Calculated properties

According to r2SCAN, a sheet of TiSnS4 (space group P2/m) (4 layers) has a WF of 6.5 eV.

At the PET-OMAD-S (machine-learned potential) level, Sc2YInAl2N6 (space group P1) shows a bulk modulus K of 146 GPa.

According to r2SCAN, ordered Ta₀.₇₅Nb₀.₂₅C (space group C2/m) has a minimum nearest-neighbour distance of 2.225 Å.

At the PBEsol level, a substitutional cobalt impurity at the sodium site in villiaumite (NaF) (1 in every 16 substituted) shows an a-axis lattice constant of 4.615 Å, an average distance from the impurity site to the 6 nearest atoms of 2.253 Å and a volumetric strain based on volume per atom of -1.098 %.

According to PBE0@PBE, a neutral missing oxygen atom (site 2 of 4) in GaNbO₄ (space group Pmc2₁) (supercell of 24 atoms) (remark: doubtful) has a calculated largest gap near EF of 2.474 eV.

At the PBEsol level, P substituting for Se (next to 3 Mg and 1 Zn) in MgZnSe2 (space group R3m) (7.14% P) shows an a-axis lattice constant of 4.063 Å, a c lattice constant of 20.25 Å, an average distance from the impurity site to the 4 nearest atoms of 2.437 Å and a volumetric strain based on volume per atom of -0.484 %.

According to r2SCAN, a (1 1 0) slab of TiTaSi₄ (space group F222) (film 8.3 angstroms in thickness) has a DOS within ~0.2 eV of EF of 0.498 states/eV per atom.

According to PBE, a substitutional antimony impurity at the silicon site in ordered Ge₀.₅Si₀.₅O₂ (space group I-4) (1 in every 5 substituted) has an a-axis lattice constant of 5.146 Å, a c lattice constant of 7.595 Å, an average distance from the impurity site to the 4 nearest atoms of 1.996 Å and a volumetric strain based on volume per atom of 5.420 %.

At the HSE06 level, the (110) surface of CuAlTe2 (space group I-42d) (8.5 Å film) shows a calculated band gap of 1.6 eV. Experiment gives bulk CuAlTe2 (I-42d) a band gap of 2.06 eV (approximate).

According to LDA, a substitutional tin impurity at the bismuth site (site 2 of 3) in a sheet of Bi₃SbS₆ (1 in every 6 substituted) (remark: doubtful: the moment doesn't fit the electron count, so bands are partly filled on this k-mesh) has a net spin magnetisation per cell of 0.778 μB and a maximum spin magnetic moment on a single atom of 0.188 μB.

At the PBEsol level, a substitutional tellurium impurity at the sulfur site in ordered NiSe₀.₅S₀.₅ (space group P3m1) (1 in every 9 substituted) shows an energy of substitution of 0.6 eV.

At the r2SCAN level, a substitutional palladium impurity at the tin site (site 2 of 3) in HfSn₃O₈ (space group Pmmm) (1 in every 6 substituted) (remark: doubtful) shows an energy of substitution of 4.6 eV.